According to rev-vdW-DF2, the band of the O-H stretch of hydrogen-bonded OH bonded to Hf and Si (one mode per cell) at the reacting site before the step O-HfCl3* + iPrOH → O-HfCl2(OiPr)* + HCl (earlier: HfCl4 binds at O-H and loses Cl as HCl) on (101) surface of α-cristobalite SiO2 with 4.9 Q³ silanols/nm² (supercell cross-section 1.6 nm²) has an average length of the stretching bonds of 0.990 Å.